{"formula": "V4WC4P", "sg": "R-3m", "xc": "PET-MAD-S 1.6 (machine-learned potential)", "compression modulus [GPa]": 255}
{"formula": "SnMgAg₂STe₃", "sg": "Cc", "xc": "PBEsol", "compression modulus [GPa]": 42}
{"formula": "PbCa₃H₂", "sg": "Cmcm", "xc": "HSE06", "compression modulus [GPa]": 36}
{"formula": "GaPd₅Zr", "sg": "P4/mmm", "xc": "HSE06", "compression modulus [GPa]": 163}
{"formula": "CuCd₆", "sg": "R3̄", "case": "at the lattice parameters of Ag₆Cu", "xc": "PET-MAD-S 1.6 (machine-learned potential)", "compression modulus [GPa]": 138}
{"formula": "Ru₂NbV₃", "sg": "P4/mmm", "xc": "r2SCAN", "compression modulus [GPa]": 235}
{"formula": "Fe₂NbMn₃", "sg": "P4/mmm", "xc": "SevenNet-0 (machine-learned potential)", "remark": "doubtful: it relaxed to a cell whose proportions differ from the given one's by over 8%", "compression modulus [GPa]": 209}
{"formula": "MgSr₂Cl₆", "sg": "C2/m", "xc": "r²SCAN+D3(BJ)", "compression modulus [GPa]": 30}
{"formula": "Ga₇P₅As₂", "sg": "I4̄m2", "xc": "MACE-MPA-0+D3(BJ) (machine-learned potential)", "compression modulus [GPa]": 83}
{"formula": "zeta-V₄C₃", "xc": "MACE-MPA-0 (machine-learned potential)", "compression modulus [GPa]": 301}
{"formula": "Sn₂Zr", "sg": "I4₁/amd", "xc": "PET-OMat-S (machine-learned potential)", "compression modulus [GPa]": 76}
{"formula": "HfIrNi", "sg": "Cmcm", "xc": "PBEsol", "compression modulus [GPa]": 221}
{"formula": "ordered Cd₀.₈Hg₀.₂S₀.₆Te₀.₄", "sg": "Cm", "xc": "MACE-MPA-0 (machine-learned potential)", "compression modulus [GPa]": 42}
{"formula": "CaRbSbBr₆", "sg": "P312", "xc": "PET-MAD-S 1.6 (machine-learned potential)", "compression modulus [GPa]": 11}
{"formula": "InCo₂Y", "sg": "P6₃/mmc", "xc": "MACE-MPA-0 (machine-learned potential)", "compression modulus [GPa]": 92}
{"formula": "CdTi₄SiC₂", "sg": "P6̄m2", "xc": "PBEsol", "compression modulus [GPa]": 148}
{"formula": "Ag₇Rh", "sg": "Fm3̄m", "xc": "PBEsol", "compression modulus [GPa]": 134}
{"formula": "Cu₂Ni₃Co", "sg": "P3m1", "xc": "PET-OMat-S (machine-learned potential)", "compression modulus [GPa]": 180}
{"formula": "La2ScTe", "sg": "R-3m", "xc": "HSE06", "compression modulus [GPa]": 40}
{"formula": "HfYSb", "sg": "P4/nmm", "xc": "PBEsol", "compression modulus [GPa]": 94}
{"formula": "Ag6CdGa", "sg": "P4/mmm", "xc": "r2SCAN", "compression modulus [GPa]": 98}
{"formula": "TiW4", "sg": "I4/m", "xc": "EAM (force field)", "compression modulus [GPa]": 246}
{"formula": "SnAl₂SrO₆", "sg": "P3̄m1", "xc": "r²SCAN+D3(BJ)", "compression modulus [GPa]": 160}
{"formula": "Fe", "sg": "Fm-3m", "experiment": "Fe (bcc, Im-3m): bulk modulus = 168 GPa", "xc": "MACE-MPA-0 (machine-learned potential)", "compression modulus [GPa]": 64}